According to r²SCAN, WRu7 (No. 187) has a Vzz(W) of -7.36 ×10²¹ V/m² and a W-site field-gradient asymmetry parameter of 0.00. According to r²SCAN, ZrNb3Mn8 (No. 8) has a Vzz(Zr) of -2.26 ×10²¹ V/m², a Zr-site field-gradient asymmetry parameter of 0.10, a magnitude of the Zr quadrupole coupling constant of 9.61 MHz and a highest Zr NQR frequency of 2.88 MHz. According to r²SCAN, ZnAs2 (I4122) has a Vzz(Zn) of 2.62 ×10²¹ V/m², a Zn-site field-gradient asymmetry parameter of 0.45, a magnitude of the Zn quadrupole coupling constant of 7.72 MHz, a highest Zn NQR frequency of 2.23 MHz, a Vzz(As) of -15.0 ×10²¹ V/m² and an As-site field-gradient asymmetry parameter of 0.90. According to r²SCAN, La4FeSb2S10 (No. 57) has a Vzz(Fe) of 14.6 ×10²¹ V/m² and a Fe-site field-gradient asymmetry parameter of 0.50. According to r²SCAN, RhCuIn2 (No. 123) has a Vzz(Rh) of -0.57 ×10²¹ V/m², a Rh-site field-gradient asymmetry parameter of 0.00, a Vzz(Cu) of 0.53 ×10²¹ V/m², a Cu-site field-gradient asymmetry parameter of 0.00, a magnitude of the Cu quadrupole coupling constant of 2.84 MHz and a highest Cu NQR frequency of 1.42 MHz. At the r²SCAN level, CrMnSi2 (No. 4) shows a Vzz(Cr) of 2.41 ×10²¹ V/m², a Cr-site field-gradient asymmetry parameter of 0.23, a magnitude of the Cr quadrupole coupling constant of 8.74 MHz, a highest Cr NQR frequency of 4.41 MHz, a Vzz(Mn) of 2.40 ×10²¹ V/m² and a Mn-site field-gradient asymmetry parameter of 0.37. At the r2SCAN+rVV10 level, AgMgIn2Te4 (No. 42) shows a Vzz(In) of 1.51 ×10²¹ V/m², an In-site field-gradient asymmetry parameter of 0.94, a magnitude of the In quadrupole coupling constant of 28.2 MHz and a highest In NQR frequency of 4.34 MHz. According to r²SCAN, Sr2Cu6Zn3 (No. 167) has a Vzz(Sr) of 3.10 ×10²¹ V/m², a Sr-site field-gradient asymmetry parameter of 0.00, a magnitude of the Sr quadrupole coupling constant of 22.9 MHz, a highest Sr NQR frequency of 3.81 MHz, a Vzz(Cu) of 4.00 ×10²¹ V/m² and a Cu-site field-gradient asymmetry parameter of 0.73.